## GaO6SbSn (P-31c), conduction electrons
HSE06 + spin-orbit coupling results
Seebeck coefficient (1e+18 cm⁻³ doping, 600 K): -394 uV/K
Seebeck coefficient (1e+19 cm⁻³ doping, 600 K): -204 uV/K
Seebeck coefficient (1e+20 cm⁻³ doping, 600 K): -65 uV/K

## tetragonal spinel Cr2FeO4
r2SCAN+U results
average on-site force constant of Fe: 146 N/m
average on-site force constant of Cr: 382 N/m
average on-site force constant of O: 233 N/m

## rhombohedral FeF3 (R-3c), at 600 K
r2SCAN+U results
intragranular κ_lat along the a axis (grain size 100 nm): 2.7 W/(m K)
b-axis lattice thermal conductivity of a single 100 nm grain: 2.7 W/(m K)
c-axis lattice thermal conductivity of a single 100 nm grain: 3.6 W/(m K)

## YNiGe3 (Cmmm)
r²SCAN results
mean vibrational wavenumber of the Y sublattice: 139 cm^-1
mean vibrational wavenumber of the Ni sublattice: 208 cm^-1
mean vibrational wavenumber of the Ge sublattice: 166 cm^-1

## GeO5Sn3 (P21), p-type conduction
r2SCAN + spin-orbit coupling results
Seebeck coefficient (1e+18 cm⁻³ doping, 900 K): 642 uV/K
Seebeck coefficient (1e+19 cm⁻³ doping, 900 K): 444 uV/K
Seebeck coefficient (1e+20 cm⁻³ doping, 900 K): 254 uV/K
Seebeck coefficient (1e+21 cm⁻³ doping, 900 K): 101 uV/K

## K3Tm(PO4)2 (P21/m)
r²SCAN results
ε(0): 8.7

## GaMgSb (Pnma)
r²SCAN results
rms displacement of Mg along the a axis at 298 K: 0.140 angstrom
b-axis RMS displacement of Mg at 298 K: 0.138 angstrom
rms vibrational amplitude of magnesium in the c direction at 298 K: 0.170 angstrom
rms displacement of Ga along the a axis at 298 K: 0.160 angstrom
b-axis RMS displacement of Ga at 298 K: 0.165 angstrom
rms vibrational amplitude of gallium in the c direction at 298 K: 0.148 angstrom

## CuPt-ordered InAs0.5P0.5
r²SCAN results
per-axis u_rms of P at T = 0 K: 5.0 pm
per-axis u_rms of P at T = 300 K: 10.0 pm
per-axis u_rms of As at T = 0 K: 4.2 pm
per-axis u_rms of As at T = 300 K: 10.3 pm
per-axis u_rms of In at T = 0 K: 4.1 pm
per-axis u_rms of In at T = 300 K: 10.9 pm